DFT results

- otherwise H-covered Si(001)-2×1, reaction C2H4(g) → C2H4* (addition to dangling bonds; one C atom bonds to each site) at the two atoms of one dimer (bare Si and bare Si), 2.36 nm² cell: RPBE//r²SCAN+rVV10 (remark: r2SCAN+rVV10 missed its lab check on barriers) activation energy from the adsorbed state 0.04 eV, ΔE‡ measured from the infinitely separated reactants -0.04 eV, activation energy of the reverse reaction 1.67 eV
- α-cristobalite SiO2(101) with 4.9 single silanols per nm², reaction O-MoCl4* + NH3 → O-MoCl3(NH2)* + HCl (co-reactant's ligand exchange; following O-H* + MoCl5 → O-MoCl4* + HCl; the grafted Mo is bonded to one O of the surface), 1.63 nm² cell: rev-vdW-DF2//r²SCAN+rVV10 (remark: r2SCAN+rVV10 missed its lab check on barriers) activation energy from the adsorbed state 1.45 eV, ΔE‡ measured from the infinitely separated reactants 0.07 eV, reverse activation energy from the adsorbed products 0.18 eV, energetic span δE, max(Ej − Ei) with state j after state i, desorption included 1.76 eV